Calculated properties

According to r²SCAN+rVV10, the reaction PHC(CH3)3* → PC(CH3)3* + H* (decomposition of an adsorbed fragment; the group's H moves to a surface Si atom that is three or more bonds from its site, and its P atom bonds to a surface Si atom that is two bonds from its site) at the two atoms of one dimer (Si-PHC(CH3)3 and Si-H) on otherwise clean Si(001)-2×1 (2.36 nm² cell) has a length of the new H-Si bond in the product of 1.49 Å and a length of the new P-Si bond in the product of 2.40 Å.
According to r²SCAN+rVV10, the reaction SiH2* → SiH* + H* (decomposition of an adsorbed fragment; the group's H moves to a surface Si atom that is bonded to its site) bridging neighbouring atoms of two dimers in one row (Si and Si) on otherwise bare Si(001)-2×1 with one P atom in the nearest like top site that isn't bonded to the site (2.36 nm² cell) (remark: a structure isn't fully relaxed) has a length of the new H-Si bond in the product of 1.49 Å.
At the r²SCAN+rVV10 level, the reaction NH2* → NH* + H* (decomposition of an adsorbed fragment; the group's H moves to a surface Si atom that is two bonds from its site) at two neighbouring top atoms (Si-NH2 and bare Si) on 4H-SiC(0001) with all other sites capped by H (0.98 nm² cell) shows a length of the new H-Si bond in the product of 1.49 Å.
According to r²SCAN+rVV10, the reaction BH2* → BH* + H* (decomposition of an adsorbed fragment; the group's H moves to a surface Si atom that is three or more bonds from its site, and its B atom bonds to a surface Si atom that is two bonds from its site) at the two atoms of one dimer (Si-BH2 and Ge-H) on otherwise adsorbate-free Si(001)-(2×1) (2.36 nm² cell) (remark: the starting surface may have a lower form) has a length of the new H-Si bond in the product of 1.49 Å and a length of the new B-Si bond in the product of 2.00 Å.
At the r²SCAN+rVV10 level, the reaction C6H5S* + H2 → PhSH + H* at a full inhibitor layer of benzenethiol (bound by PhSH + NH2* → C6H5S* + NH3; 3.4 per nm²) on a-Si3N4 with 4.3 NH2/nm² and 4.3 NH/nm² (1.16 nm² cell) (remark: its edge-sharing tetrahedra may be unusually reactive; one patch of a glass that a learned potential made; the slab has a lower form) shows a length of the new H-Si bond in the product of 1.48 Å.